| formula | system | theory | remark | energy barrier from the adsorbed reactants to the transition state [eV] | barrier height relative to the separated reactants [eV] | reverse barrier height measured from the adsorbed product state [eV] |
|---|---|---|---|---|---|---|
| hydroxylated (101) face of α-cristobalite (SiO₂) bearing 4.9 Q³ silanols per nm² | etch step (*O)Si(CH3)3 + HF(g) → *OH + SiF(CH3)3(g) (HF breaking the last Si-O back bond), 1.63 nm² cell | HSE06-D3(BJ)//r²SCAN+rVV10 | r2SCAN+rVV10 missed its lab check on barriers; a lower path may exist | 1.56 | 0.90 | 1.52 |